Simulation summary

crystal; space group; method; remark; highest zone-center phonon [cm⁻¹]
Ti5Ru4Al; P4/mmm; PBEsol; without LO-TO splitting; 367
IrCo4Ag; P3m1; MACE-MPA-0 (machine-learned potential); without LO-TO splitting; 231
TaCo5Zn4; P4/mmm; PBEsol; without LO-TO splitting; 258
In5MnPt6; Immm; PBEsol; without LO-TO splitting; 210